Simulation summary

When Ti2ZrPb3O9 (Pm) is calculated with LDA, the computed maximum bandgap in the neighbourhood of the Fermi energy is 2.008 eV and the computed energy separation between the highest filled and lowest empty states is 2.008 eV.

When bismuth incorporated on the tin sublattice in SnSi4C5 (P3m1) (1 in 4) is calculated with LDA (remark: doubtful), the cell spin magnetic moment is 0.000 μB and the highest spin moment of any atom is 0.000 μB.

We ran PBE on CoNiSi4 (R-3m) (remark: doubtful: it includes the strain energy of another functional's geometry) and found that its formation energy per atom is -0.4 eV atom⁻¹.

When antimony incorporated on the silicon sublattice in Ti3NbSi2Ge2 (Pmmm) (12.5% Sb) is calculated with PBEsol, the electronic DOS in a window of about ±0.4 eV centered on the Fermi energy is 0.594 states/eV per atom.

When a (100) film of W2MoSi6 (about 12 Å thick ({112} on the underlying tetragonal axes), with As for the outermost Si) is calculated with PBEsol, the electronic DOS in a window of about ±0.2 eV centered on the Fermi energy is 0.424 states/eV per atom.

We ran PBEsol on cerium incorporated on the germanium sublattice (site 1 of 5) in Si7Ge5N16 (P1) (1 in 5) and found that its lattice parameter a is 5.806 Å, its unit-cell parameter b is 7.971 Å, its c is 8.194 Å, its ⟨d⟩ from the doped site to its 4 NNs is 2.170 Å and its ΔV/V (per-atom volumes) is 3.724 %.

We ran PBE on Ga substituting for Si in willemite-II Si3N4 (I-43d) (1 in 12) and found that its lattice parameter a is 6.537 Å, its ⟨d⟩ from the doped site to its 4 NNs is 1.919 Å and its ΔV/V (per-atom volumes) is 2.248 %.

When SiGe2N4 (Imma) is calculated with PBEsol, the formation energy per atom is -0.5 eV atom⁻¹.

When a neutral cobalt-on-aluminum antisite defect (next to 6 Co and 2 Ni) in Al3NiCo2 (P-3m1) (36-atom cell, from the pure elements) is calculated with PBE, the E_form is 1.7 eV.

When ZnMg3Se4(11-20) surface (R-3m) (7.6 Å film) is calculated with PET-MAD-S 1.6 (machine-learned potential), the surface energy γ is 0.6 J/m2.

We ran MS2 on P substituting for O (next to 3 Sn) in Zn2Sn3O8 (P63mc) (1 in 16) and found that its cell spin magnetic moment is 1 μB and its highest spin moment of any atom is 0.280 μB.

In experiments on Mn (bcc), the work function is 4.1 eV. When the (001) surface of Mn (Fm-3m) (10.5 Å film) is calculated with LDA (remark: doubtful), the work function Φ is 5.0 eV.

When an ultrathin sheet of Sb2Te3 (R-3m) (3 layers) is calculated with HSE06, the ionization energy is 4.7 eV.

We ran PBEsol on bromine incorporated on the sulfur sublattice in a sheet of WS2 (1 in 24) (remark: doubtful) and found that its work function Φ is 4.0 eV.

We ran optB88-vdW on an ultrathin sheet of Sb4SeSTe4 (Pm) (1 layer) (remark: doubtful) and found that its EA is 4.6 eV.

When the (110) surface of GeSiO4 (C2221) (10.2 Å film) is calculated with RPBE (remark: doubtful: it includes the strain energy of another functional's geometry), the surface energy γ is 0.9 J/m2.

We ran PBE0@PBE on an ultrathin sheet of BiSbTe3 (R3m) (3 layers) and found that its computed band gap Eg is 1.0 eV.

When TiZrBa2O6 (Fm-3m) is calculated with rigid-ion Morse (force field) (remark: doubtful: the cell and its end members may not have kept one structure), the alloy formation enthalpy from the Pm-3m parent compounds BaZrO3 and BaTiO3 is -9.633 meV per atom.

We ran PBEsol on an ultrathin sheet of SnGeTe3Se and found that its electronic DOS in a window of about ±0.4 eV centered on the Fermi energy is 0.580 states/eV per atom.

We ran PBE+D3(BJ) on LaLuTe6 (Amm2) and found that its lattice parameter a is 4.315 Å, its unit-cell parameter b is 4.312 Å, its c is 25.51 Å, its ρ_calc is 7.553 g cm⁻³, its mean nearest-neighbour (NN) spacing is 3.104 Å and its mean layer spacing is 12.75 Å.

We ran PBE on the (110) surface of IrO2 (P42/mnm) (16.0 Å film) and found that its surface energy γ is 1.5 J/m2.

We ran PBEsol on MgSiO3(100) surface (C2/m) (20.7 Å film) and found that its ionization energy is 6.5 eV.

We ran r2SCAN on a neutral vacancy on the germanium sublattice (next to 4 Si) in SnSi4Ge5 (Cm) (30-atom cell, from the pure elements) (remark: doubtful: it includes the strain energy of another functional's geometry) and found that its E_form is 2.3 eV.

We ran SevenNet-l3i5 (machine-learned potential) on Lu(10-10) surface (P6_3/mmc) (18.2 Å film) and found that its surface energy γ is 0.7 J/m2.